{"compound": "Li3Rh2PuS6", "space_group": "No. 12", "method": "r2SCAN meta-GGA", "mean Bader charge on lithium atoms [e]": 0.90, "mean Bader charge on rhodium atoms [e]": 0.59, "mean Bader charge on plutonium atoms [e]": 1.77, "mean Bader charge on sulfur atoms [e]": -0.94}
{"compound": "Y2Co5Ge4", "space_group": "No. 69", "method": "r2SCAN meta-GGA", "occupation n_4d per Y atom": 2.1, "yttrium 4d band centre (filled states only, Fermi level at zero) [eV]": -2.42, "occupation n_3d per Co atom": 7.9, "cobalt 3d band centre (filled states only, Fermi level at zero) [eV]": -2.24, "occupation n_4s per Ge atom": 1.4, "germanium 4s band centre (filled states only, Fermi level at zero) [eV]": -9.54}
{"compound": "CuNiRhS4", "space_group": "Imma", "method": "r2SCAN meta-GGA", "Re(ε) at 633 nm": 9.0, "imaginary part of the dielectric function at 633 nm": 12}
{"compound": "CaZn3Si", "space_group": "Imma", "method": "r2SCAN meta-GGA", "Ca 3d PDOS at EF (states/eV/Ca atom)": 0.38, "Zn 3d PDOS at EF (states/eV/Zn atom)": 0.008, "Si 3p PDOS at EF (states/eV/Si atom)": 0.23}
{"compound": "In3Ga8Sn", "space_group": "No. 156", "method": "r2SCAN meta-GGA", "imaginary part of the interband dielectric function at 3 eV": 4.3, "imaginary part of the interband dielectric function at 5 eV": 1.0}
{"compound": "Y2MgZn6", "space_group": "No. 164", "method": "r2SCAN meta-GGA", "optical reflectivity R at 450 nm [%]": 52, "optical reflectivity R at 550 nm [%]": 54, "optical reflectivity R at 633 nm [%]": 67, "optical reflectivity R at 650 nm [%]": 70}
{"compound": "Y8BSe3S4", "space_group": "R-3m", "method": "r2SCAN meta-GGA", "Y 4d PDOS at EF (states/eV/Y atom)": 0.44, "B 2p PDOS at EF (states/eV/B atom)": 0.083, "Se 4p PDOS at EF (states/eV/Se atom)": 0.058, "S 3p PDOS at EF (states/eV/S atom)": 0.046}
{"compound": "RbCeMnTe3", "space_group": "No. 63", "method": "HSE06 hybrid DFT", "theoretical minimum direct band gap [eV]": 2.48}
{"compound": "Pd7GaAs2", "space_group": "No. 139", "method": "r2SCAN meta-GGA", "D(EF) [per eV per atom]": 0.29}
{"compound": "Ba2PbUO6", "space_group": "No. 225", "method": "r2SCAN meta-GGA", "splitting between the lowest and second-lowest conduction bands [eV]": 0.81, "hole effective mass [m_0]": 2.4, "valence band DOS mass [m_0]": 6.0, "effective density of states in the valence band at 300 K [per cm³]": 3.7e+20, "energy separation between the two highest valence bands [eV]": 1.37}
{"compound": "Sc4C2Bi", "space_group": "No. 166", "method": "r2SCAN meta-GGA", "mean imaginary part of the interband dielectric function from 800 to 2500 nm": 23}
{"compound": "C10H10Cl2N2Si", "space_group": "No. 2", "method": "r2SCAN+rVV10", "E_form [eV per atom]": -0.17}
{"compound": "Ca5PtAg4", "space_group": "No. 123", "method": "r2SCAN meta-GGA", "minimum Ca–Pt interatomic distance [angstrom]": 3.04, "minimum Ca–Ag interatomic distance [angstrom]": 3.17}
{"compound": "Ca2Ga2Al", "space_group": "No. 12", "method": "r2SCAN meta-GGA", "remark": "metallic, and in good metals electrons carry most of the heat", "Pugh's ductility index (B/G)": 1.47, "longitudinal acoustic velocity [km/s]": 5.23, "transverse sound velocity [km/s]": 3.12, "Debye-averaged speed of sound [km/s]": 3.46, "Debye temperature [K]": 360, "glass limit of κ_lat [W/m-K]": 0.78}
{"compound": "Ag2HgO2", "space_group": "P43212", "method": "HSE06 hybrid DFT", "theoretical minimum direct band gap [eV]": 1.39, "theoretical band gap including spin-orbit coupling [eV]": 1.38, "theoretical Eg^dir (with SOC) [eV]": 1.38}
{"compound": "Pb3TeSe2", "space_group": "No. 15", "method": "r2SCAN+rVV10", "average volume per atom [Å³/atom]": 30.7}
{"compound": "C6H12N2O4", "space_group": "P21", "method": "r2SCAN+rVV10 shifted to the HSE06 gap", "refractive index at 589 nm at 38° to the c axis": 1.60, "refractive index along the b axis at 589 nm": 1.60, "n (λ = 589 nm, E at 19° to a)": 1.62}
{"compound": "TiMnGa5", "space_group": "No. 123", "method": "r2SCAN + SOC", "MAE density [MJ/m³]": -0.28, "anisotropy energy E_ani [meV per magnetic atom]": -0.19}
{"compound": "SmPdSn", "space_group": "No. 62", "method": "r2SCAN meta-GGA", "bulk modulus [GPa]": 95}
{"compound": "Pb2MnWO6", "space_group": "Fm-3m", "method": "r2SCAN+U", "occupation n_6s per Pb atom": 1.9, "Pb 6s-band center vs. VBM (occupied states) [eV]": -7.36, "occupation n_6p per Pb atom": 0.8, "Pb 6p-band center vs. VBM (occupied states) [eV]": -4.55, "occupation n_3d per Mn atom": 5.2, "Mn 3d-band center vs. VBM (occupied states) [eV]": -2.10}
{"compound": "YPt2In2", "space_group": "No. 129", "method": "r2SCAN meta-GGA", "EFG tensor eigenvalue Vzz for Y [×10²¹ V/m²]": 8.20, "η of the EFG at Y": 0.00}
{"compound": "CuTi4N2S", "space_group": "No. 187", "method": "r2SCAN meta-GGA", "free-carrier plasma energy without interband screening [eV]": 3.28, "minimum Drude plasma frequency over polarization directions [eV]": 2.62, "lowest bulk plasmon energy [eV]": 16.05, "Q_LSP (−ε′/ε″) at 633 nm": 0.08, "absorptance averaged over the solar spectrum in the opaque limit [%]": 41, "daylight transmittance of a 10 nm film [%]": 25}
{"compound": "K3Pr2HoO6", "space_group": "No. 12", "method": "r2SCAN shifted to the HSE06 gap", "long-wavelength index of refraction": 1.83, "high-frequency dielectric constant ε∞": 3.36, "RI at 589 nm": 1.86, "double refraction at long wavelengths": 0.088, "birefringence at a wavelength of 589 nm": 0.095, "Abbe number": 37}
{"compound": "NbCuSi", "space_group": "No. 62", "method": "r2SCAN meta-GGA", "minimum Cu–Si interatomic distance [angstrom]": 2.33, "minimum Nb–Si interatomic distance [angstrom]": 2.64}